Simulation summary

r²SCAN gives InBP2 (P3m1) (+1.5% (0001) biaxial strain, out-of-plane dimension fixed) a density of states N(E) averaged over approximately E_F ± 0.2 eV of 0.064 states/eV per atom, an energy difference ΔE with respect to the unstrained lattice of 4.263 meV atom⁻¹ and a mean in-plane stress σ_∥ (positive = tensile) of 2.662 GPa.